Computed values

FeAsO4 (No. 2), element: O | r2SCAN+U | surface oxygen vacancy formation energy: 2.88 eV
La2S3 (No. 122) | DFT-r2SCAN | ⟨γ⟩_Wulff: 0.72 J m⁻² | fraction of the Wulff shape covered by the predominant {hkl} family: 36 % | equilibrium crystal shape (ECS) flatness: 1.03 | particle elongation (Gibbs–Wulff construction): 1 | particle sphericity from the Wulff construction: 0.96 | formation energy ΔE_f for a 5 nm crystallite: -2.356 eV per atom
(112)-oriented Mo2Se3S4 surface (No. 5) | r2SCAN+rVV10 (remark: may be polar) | surface energy σ: 0.68 J m⁻²
Rb4Lu3BiO8 (No. 194) | r2SCAN+rVV10 | magnetization M: 0.00 μB/atom